First-principles data

crystal & space group & case & functional & remark & ω$_{max}$(Γ) [1/cm] \\
\hline
Ti4Co3IrSb4 & P-43m & - & PET-OMat-S (machine-learned potential) & without LO-TO splitting & 298 \\
triclinic C$_4$H$_{10}$Br$_2$CuN$_{10}$ & #2 & at 4 GPa & rVV10 & without LO-TO splitting & 3326 \\
CrPtPd6 & P4/mmm & - & PET-OMat-S (machine-learned potential) & without LO-TO splitting & 207 \\
tetragonal Co$_2$Pd$_2$Fe & #107 & - & EAM (force field) & without LO-TO splitting & 285 \\
MgZnInAl2 & I4mm & - & PET-OMAD-S (machine-learned potential) & without LO-TO splitting & 297 \\
MgHf4InC2 & P-6m2 & - & PET-OMat-S (machine-learned potential) & without LO-TO splitting & 595 \\
orthorhombic Ga$_2$AlPAs$_2$ & #44 & -2% biaxial strain in the (010) plane & DFT (PBEsol) & without LO-TO splitting & 427 \\
LaVS4 & I41/a & - & DFT (PBEsol) & without LO-TO splitting & 474 \\
rhombohedral Sc$_4$Ag$_2$LiAl & #166 & - & PET-OMat-S (machine-learned potential) & without LO-TO splitting & 335 \\
orthorhombic Ti$_3$Bi$_2$Sb & #63 & - & MACE-MPA-0 (machine-learned potential) & without LO-TO splitting & 205 \\
monoclinic SnSi$_6$C$_3$Ge$_4$ & #8 & - & PET-OMat-S (machine-learned potential) & without LO-TO splitting & 758 \\
monoclinic ZrMnO$_4$ & #14 & - & MACE-MPA-0 (machine-learned potential) & without LO-TO splitting & 714 \\
orthorhombic Ag$_2$SbAsSe$_4$ & #74 & - & PET-MAD-S 1.6 (machine-learned potential) & without LO-TO splitting & 178 \\
Ca3ScAu4 & P4/mmm & - & PET-MAD-S 1.6 (machine-learned potential) & without LO-TO splitting & 216 \\
cubic Y$_2$AuCd & #225 & - & PET-MAD-S 1.6 (machine-learned potential) & without LO-TO splitting & 153 \\
rhombohedral Ti$_2$Co$_3$Cu & #166 & - & DFT (PBEsol) & without LO-TO splitting & 407 \\